1. 4H-SiC (P63mc), interstitial W: DD-RSH-CAM transition level above valence band (+4/+3) 0.28 eV, transition level below conduction band (+4/+3) 3.08 eV, transition level above valence band (+3/+2) 0.72 eV, transition level below conduction band (+3/+2) 2.64 eV, transition level above valence band (+2/+1) 1.31 eV, transition level below conduction band (+2/+1) 2.05 eV
2. monoclinic Ga₂O₃, pair made of tin on the gallium site and magnesium on the gallium site: r2SCAN transition level above valence band (+1/0) -0.07 eV
3. diamond cubic Si (Fd-3m, cubic), pair made of a zinc substitutional and a carbon substitutional: HSE06 transition level above valence band (0/-1) 0.36 eV, transition level below conduction band (0/-1) 0.79 eV, transition level above valence band (-1/-2) 0.65 eV, transition level below conduction band (-1/-2) 0.49 eV
4. rock-salt BaO (Fm-3m), Y on Ba's site: r2SCAN with HSE06 band edges transition level above valence band (+1/0) 3.32 eV, transition level below conduction band (+1/0) 0.00 eV
5. Hg2 Rb2 Sn1 Te4 (C2/m, monoclinic), interstitial hydrogen: HSE06 (remark: further charges may be stable) transition level above valence band (+1/-1) 0.71 eV, transition level below conduction band (+1/-1) 0.03 eV
6. Ag2 As1 Cu1 O4 (P1, triclinic), copper vacancy: HSE06 transition level above valence band (0/-1) 0.57 eV, transition level below conduction band (0/-1) 0.53 eV
7. Cd3O2S (Cc), S vacancy: r2SCAN with HSE06 band edges (remark: further charges may be stable) transition level above valence band (+2/+1) 1.09 eV, transition level below conduction band (+2/+1) 0.05 eV, transition level above valence band (+1/0) 1.13 eV, transition level below conduction band (+1/0) 0.01 eV
8. o-P₂O₅, fluorine on the oxygen site, on the 16b lattice site at 0.08, 0.31, 0.02: HSE06 transition level above valence band (+1/-1) 4.53 eV, transition level below conduction band (+1/-1) 3.09 eV
9. Ca1 Hf1 S3 (Pnma, orthorhombic), niobium on the hafnium site: HSE06 transition level above valence band (+1/0) 1.25 eV, transition level below conduction band (+1/0) 1.09 eV, transition level above valence band (0/-1) 1.73 eV, transition level below conduction band (0/-1) 0.61 eV, transition level above valence band (-1/-2) 2.26 eV, transition level below conduction band (-1/-2) 0.08 eV
10. InGaZnO4 (P2/m), Ga on Zn's site next to a vacancy of In, an ordered alloy: r2SCAN (remark: Ga_Zn–v_In can rearrange into a lower defect) transition level above valence band (-1/-2) 0.45 eV
11. F1 P1 Sr1 Zn1 (P4/nmm, tetragonal), fluorine vacancy: DD-RSH-CAM transition level above valence band (+1/0) 2.23 eV, transition level below conduction band (+1/0) 0.02 eV
12. Cu1 Nb1 S3 (Pnma, orthorhombic), antisite niobium on the copper sublattice: r2SCAN with HSE06 band edges (remark: further charges may be stable) transition level above valence band (+3/+1) 0.61 eV, transition level below conduction band (+3/+1) 0.40 eV, transition level above valence band (+1/0) 0.80 eV, transition level below conduction band (+1/0) 0.22 eV